First-principles data

DFT (PBEsol) predicts that CaMnSb2 [P4/nmm] has a plasma energy of the carriers of each spin of 3.0 eV, a density of states at the Fermi level per spin of 0.10 per eV per atom, a spin-resolved e–ph coupling parameter, either spin of 0.33 and a transport electron-phonon coupling constant for each spin channel of 0.57. r2SCAN meta-GGA gives ScZnGe [P6_3/mmc] a Drude plasma energy of 2.5 eV, an rms electron speed at EF of 0.50 ×10⁶ m/s, an ω_log of 18 meV, a coupling-weighted RMS phonon energy of 21 meV, a λ⟨ω²⟩ of 72 meV² and a phonon energy at 50% of the integrated e-ph coupling strength λ of 19 meV. r2SCAN meta-GGA gives La2MgCu2 [P4/mbm] a Drude plasma energy of 3.4 eV, an rms electron speed at EF of 0.34 ×10⁶ m/s, an ω_log of 9.0 meV, a coupling-weighted RMS phonon energy of 11 meV, a λ⟨ω²⟩ of 94 meV² and a phonon energy at 50% of the integrated e-ph coupling strength λ of 8.8 meV. PBEsol with spin–orbit coupling gives WCoP2 [P63/mmc] a Drude plasma energy of 4.4 eV, an rms electron speed at EF of 0.45 ×10⁶ m/s, an ω_log of 21 meV, a coupling-weighted RMS phonon energy of 28 meV, a λ⟨ω²⟩ of 340 meV² and a phonon energy at 50% of the integrated e-ph coupling strength λ of 18 meV. r2SCAN meta-GGA gives BiIn3Te2 [I4/mmm] a plasma frequency along the a axis of 6.2 eV and a c-axis plasma frequency of 4.4 eV. r2SCAN meta-GGA gives NdCuAl3 [I4mm] a plasma frequency along the a axis of 4.9 eV and a c-axis plasma frequency of 4.0 eV. r2SCAN meta-GGA gives LaRhIr [Imma] a Drude plasma energy of 3.1 eV, an rms electron speed at EF of 0.43 ×10⁶ m/s, an ω_log of 12 meV, a coupling-weighted RMS phonon energy of 13 meV, a λ⟨ω²⟩ of 54 meV² and a phonon energy at 50% of the integrated e-ph coupling strength λ of 12 meV. r2SCAN meta-GGA gives Zr3CuO [Cmcm] a Drude plasma energy of 3.1 eV, an rms electron speed at EF of 0.28 ×10⁶ m/s, an ω_log of 14 meV, a coupling-weighted RMS phonon energy of 18 meV, a λ⟨ω²⟩ of 230 meV² and a phonon energy at 50% of the integrated e-ph coupling strength λ of 14 meV. r2SCAN meta-GGA predicts that BaNiGe [Pnma] has a plasma frequency along the a axis of 1.3 eV, a ħω_p,b of 2.3 eV and a c-axis plasma frequency of 1.8 eV. PBEsol with spin–orbit coupling predicts that α-TiAu has a Drude plasma energy of 3.9 eV, an rms electron speed at EF of 0.43 ×10⁶ m/s, an ω_log of 16 meV, a coupling-weighted RMS phonon energy of 22 meV, a λ⟨ω²⟩ of 110 meV² and a phonon energy at 50% of the integrated e-ph coupling strength λ of 14 meV. r2SCAN meta-GGA gives Co3Ge7 [Im-3m] a Drude plasma energy of 1.7 eV, an rms electron speed at EF of 0.34 ×10⁶ m/s, a N(EF) for both spins of 0.13 per eV per atom, a λep of 0.11, a transport e-ph coupling strength (λtr) of 0.13 and a median phonon energy weighted by α_tr²F(ω)/ω of 21 meV. r2SCAN meta-GGA gives SrIrGe3 [I4mm] a Drude plasma energy of 4.1 eV, an rms electron speed at EF of 0.64 ×10⁶ m/s, a N(EF) for both spins of 0.32 per eV per atom, a λep of 0.43, a transport e-ph coupling strength (λtr) of 0.41 and a median phonon energy weighted by α_tr²F(ω)/ω of 14 meV.